Calculated properties

trimolybdenum silicide (Mo3Si) (No. 223), F at a vacancy trap on the Si sublattice, fluorine with 5 Mo in its first coordination shell by DFT-r2SCAN => shortest F-Mo distance 2.17 Å, distance of F from the nearest ideal Si site (a vacated one) 0.83 Å
interstitial F at the asymmetric 52.2° grain boundary (3 -4 0)/(2 -11 10) (Σ75) in bcc Mo, site ranked 3 of 129 from the most stable by a learned potential, 0.67 solute atoms per nm² by DFT-r2SCAN => shortest F-Mo distance 2.14 Å, Bader charge of the F solute -0.81 e, Voronoi volume of the F solute 13.7 Å³